Within r2SCAN+rVV10, CaC in C2/m is found to have an elastic tensor component C11 of 61.9 GPa, an elastic tensor component C12 of 15.5 GPa, an elastic tensor component C13 of 20.3 GPa, an elastic tensor component C22 of 78.4 GPa, an elastic tensor component C23 of 9.0 GPa and an elastic tensor component C33 of 57.9 GPa.
La2Ag2O2SeS in P4mm was studied in r2SCAN, where its elastic tensor component C11 equals 152 GPa, its elastic tensor component C12 equals 53.6 GPa, its elastic tensor component C13 equals 52.1 GPa, its elastic tensor component C33 equals 91.9 GPa, its elastic tensor component C44 equals 31.9 GPa and its elastic tensor component C66 equals 47.7 GPa.
SrLa2Ga4 in Immm, orthorhombic was studied in r2SCAN, where its elastic tensor component C44 equals 23.3 GPa, its elastic tensor component C55 equals 23.9 GPa and its elastic tensor component C66 equals 40.7 GPa.
Within r2SCAN, MnCo4Ga5 in P4/mmm, tetragonal is found to have an elastic tensor component C11 of 208 GPa, an elastic tensor component C12 of 126 GPa, an elastic tensor component C13 of 124 GPa, an elastic tensor component C33 of 218 GPa, an elastic tensor component C44 of 107 GPa and an elastic tensor component C66 of 114 GPa.
Within r2SCAN, Na2BeSiO4 in P21/c is found to have an elastic tensor component C44 of 52.6 GPa, an elastic tensor component C55 of 63.4 GPa, an elastic tensor component C66 of 64.7 GPa, an elastic tensor component C15 of -1.2 GPa, an elastic tensor component C25 of 9.5 GPa and an elastic tensor component C35 of -12.0 GPa.
Within r2SCAN+rVV10, C22H24Cd2N10O12S2 in P-1, triclinic is found to have an elastic tensor component C44 of 7.6 GPa, an elastic tensor component C55 of 3.8 GPa, an elastic tensor component C66 of 9.6 GPa, an elastic tensor component C14 of 0.2 GPa, an elastic tensor component C15 of -0.8 GPa and an elastic tensor component C16 of -1.8 GPa.
La3Rh4Bi2Sb2 in P-3m1, trigonal was studied in r2SCAN, where its elastic tensor component C11 equals 128 GPa, its elastic tensor component C12 equals 120 GPa, its elastic tensor component C13 equals 65.3 GPa, its elastic tensor component C33 equals 102 GPa, its elastic tensor component C44 equals 30.3 GPa and its elastic tensor component C14 equals -3.8 GPa.
RhPt2Ge4 in C2/m, monoclinic was studied in r2SCAN, where its elastic tensor component C46 equals 17.1 GPa.
Zr2V3Rh in R-3m was studied in r2SCAN, where its elastic tensor component C11 equals 243 GPa, its elastic tensor component C12 equals 122 GPa, its elastic tensor component C13 equals 142 GPa, its elastic tensor component C33 equals 268 GPa, its elastic tensor component C44 equals 69.9 GPa and its elastic tensor component C14 equals 10.5 GPa.
Within r2SCAN, Y3RuGa3Ge2 in P-62m, hexagonal is found to have an elastic tensor component C11 of 146 GPa, an elastic tensor component C12 of 46.0 GPa, an elastic tensor component C13 of 68.8 GPa, an elastic tensor component C33 of 196 GPa and an elastic tensor component C44 of 82.7 GPa.
Within r2SCAN+rVV10, Tl2PtCl6 in Fm-3m, cubic is found to have an elastic tensor component C11 of 36.1 GPa, an elastic tensor component C12 of 19.1 GPa and an elastic tensor component C44 of 15.1 GPa.
VSbTe4 in C2/m, monoclinic was studied in r2SCAN+rVV10, where its elastic tensor component C46 equals -1.3 GPa.
La2WO6 in P21/c, monoclinic was studied in r2SCAN, where its elastic tensor component C11 equals 131 GPa, its elastic tensor component C12 equals 74.9 GPa, its elastic tensor component C13 equals 29.8 GPa, its elastic tensor component C22 equals 163 GPa, its elastic tensor component C23 equals 70.8 GPa and its elastic tensor component C33 equals 69.1 GPa.
Within r2SCAN+rVV10, Zr2TiS6 in C2/m, monoclinic is found to have an elastic tensor component C44 of 45.1 GPa, an elastic tensor component C55 of 30.4 GPa, an elastic tensor component C66 of 23.4 GPa, an elastic tensor component C15 of 6.6 GPa, an elastic tensor component C25 of 10.2 GPa and an elastic tensor component C35 of 37.1 GPa.
Ca5AuGa4 in P4/mmm, tetragonal was studied in r2SCAN, where its elastic tensor component C11 equals 67.8 GPa, its elastic tensor component C12 equals 33.5 GPa, its elastic tensor component C13 equals 33.3 GPa, its elastic tensor component C33 equals 66.3 GPa, its elastic tensor component C44 equals 39.9 GPa and its elastic tensor component C66 equals 40.9 GPa.
Within r2SCAN, Cu2ZnSiTe2Se2 in C2, monoclinic is found to have an elastic tensor component C46 of 1.1 GPa.
Within r2SCAN, Cu2MnSb in P4/mmm, tetragonal is found to have an elastic tensor component C11 of 149 GPa, an elastic tensor component C12 of 65.3 GPa, an elastic tensor component C13 of 73.4 GPa, an elastic tensor component C33 of 158 GPa, an elastic tensor component C44 of 36.4 GPa and an elastic tensor component C66 of 41.0 GPa.
ScAuGa2 in Cmcm was studied in r2SCAN, where its elastic tensor component C11 equals 187 GPa, its elastic tensor component C12 equals 72.4 GPa, its elastic tensor component C13 equals 92.8 GPa, its elastic tensor component C22 equals 190 GPa, its elastic tensor component C23 equals 65.6 GPa and its elastic tensor component C33 equals 151 GPa.
Within r2SCAN, ZnSnF4 in P-1, triclinic is found to have an elastic tensor component C45 of -3.1 GPa, an elastic tensor component C46 of -2.7 GPa and an elastic tensor component C56 of -6.2 GPa.
AgTiO(AsO4) in C2/c, monoclinic was studied in r2SCAN, where its elastic tensor component C11 equals 126 GPa, its elastic tensor component C12 equals 85.9 GPa, its elastic tensor component C13 equals 60.1 GPa, its elastic tensor component C22 equals 226 GPa, its elastic tensor component C23 equals 89.9 GPa and its elastic tensor component C33 equals 217 GPa.
Sc6P2S in P21/c was studied in r2SCAN, where its elastic tensor component C44 equals 65.8 GPa, its elastic tensor component C55 equals 43.5 GPa, its elastic tensor component C66 equals 58.0 GPa, its elastic tensor component C15 equals -5.2 GPa, its elastic tensor component C25 equals 8.9 GPa and its elastic tensor component C35 equals -34.1 GPa.
Within r2SCAN, Tm2Au2In in P4/mbm, tetragonal is found to have an elastic tensor component C11 of 141 GPa, an elastic tensor component C12 of 78.4 GPa, an elastic tensor component C13 of 76.5 GPa, an elastic tensor component C33 of 122 GPa, an elastic tensor component C44 of 51.8 GPa and an elastic tensor component C66 of 45.4 GPa.
Within r2SCAN, SrGaH5 in Pnma, orthorhombic is found to have an elastic tensor component C44 of 13.0 GPa, an elastic tensor component C55 of 15.7 GPa and an elastic tensor component C66 of 20.1 GPa.
Within r2SCAN+U, Fe3(BO3)F3 in P63/m, hexagonal is found to have an elastic tensor component C11 of 185 GPa, an elastic tensor component C12 of 71.3 GPa, an elastic tensor component C13 of 70.5 GPa, an elastic tensor component C33 of 141 GPa and an elastic tensor component C44 of 30.3 GPa.
MoMnFeAl in F-43m, cubic was studied in r2SCAN, where its elastic tensor component C11 equals 228 GPa, its elastic tensor component C12 equals 111 GPa and its elastic tensor component C44 equals 125 GPa.
C12H8CoN4O2 in P21/c, monoclinic was studied in r2SCAN+rVV10, where its elastic tensor component C44 equals 35.8 GPa, its elastic tensor component C55 equals 23.3 GPa, its elastic tensor component C66 equals 13.5 GPa, its elastic tensor component C15 equals 24.2 GPa, its elastic tensor component C25 equals 19.5 GPa and its elastic tensor component C35 equals 26.5 GPa.
AgScCr2O8·2H2O in P-1, triclinic was studied in r2SCAN, where its elastic tensor component C24 equals -9.6 GPa, its elastic tensor component C25 equals 4.8 GPa, its elastic tensor component C26 equals -5.6 GPa, its elastic tensor component C34 equals 5.7 GPa, its elastic tensor component C35 equals 6.6 GPa and its elastic tensor component C36 equals -3.4 GPa.
Within r2SCAN, TbZn3 in Pnma is found to have an elastic tensor component C44 of 43.5 GPa, an elastic tensor component C55 of 46.4 GPa and an elastic tensor component C66 of 60.6 GPa.
Within r2SCAN, SrMg3TiN4 in Cm, monoclinic is found to have an elastic tensor component C11 of 193 GPa, an elastic tensor component C12 of 79.4 GPa, an elastic tensor component C13 of 78.6 GPa, an elastic tensor component C22 of 221 GPa, an elastic tensor component C23 of 61.2 GPa and an elastic tensor component C33 of 179 GPa.
Sc3RuB7 in Cmcm, orthorhombic was studied in r2SCAN, where its elastic tensor component C11 equals 437 GPa, its elastic tensor component C12 equals 91.1 GPa, its elastic tensor component C13 equals 89.4 GPa, its elastic tensor component C22 equals 385 GPa, its elastic tensor component C23 equals 91.9 GPa and its elastic tensor component C33 equals 471 GPa.
ScMnB4 in Pbam was studied in r2SCAN, where its elastic tensor component C11 equals 528 GPa, its elastic tensor component C12 equals 104 GPa, its elastic tensor component C13 equals 80.0 GPa, its elastic tensor component C22 equals 530 GPa, its elastic tensor component C23 equals 86.7 GPa and its elastic tensor component C33 equals 393 GPa.
SrRuGa3 in C2/m, monoclinic was studied in r2SCAN, where its elastic tensor component C46 equals 12.0 GPa.